DFT results

DFT-r2SCAN gives interstitial S in Ta (space group Im-3m) (under 1 bar each of H2S and H2, if no compound forms) (remark: not checked against measurements; beyond the dilute limit, so only a formal value) a log10 of the solubility in S atoms per host atom (100 °C) of 0.8, a log10 of the solubility in S atoms per host atom (400 °C) of -0.7 and a log10 of the solubility in S atoms per host atom (800 °C) of -1.2.